Calculated properties

At the r2SCAN+U and HSE06 level, NiPd(BO3)2 [R-3] shows a high-frequency dielectric constant ε_∞ of 5.50, an ε_ion of 3.00, a refractive index of 2.34, a birefringence of 0.306, a sub-gap reflectivity R of 0.162 and an electronic polarizability α_e of 12.9 Å³ per formula unit.
At the DFT-r2SCAN level, SrHfF6 [P21/c] shows a high-frequency dielectric constant ε_∞ of 2.12, an ε_ion of 5.11, a refractive index of 1.46, a birefringence of 0.024, a sub-gap reflectivity R of 0.034 and an electronic polarizability α_e of 8.31 Å³ per formula unit.
At the DFT-r2SCAN level, Cd2BeO3 [Cmc21] shows a high-frequency dielectric constant ε_∞ of 4.53, an ε_ion of 6.68, a refractive index of 2.13, a birefringence of 0.027, a sub-gap reflectivity R of 0.130 and an electronic polarizability α_e of 9.33 Å³ per formula unit.
According to DFT-r2SCAN, Ba2AuInO4 [P4/mmm] has a high-frequency dielectric constant ε_∞ of 4.43, an ε_ion of 14.9, a refractive index of 2.10, a birefringence of 0.138, a sub-gap reflectivity R of 0.127 and an electronic polarizability α_e of 18.8 Å³ per formula unit.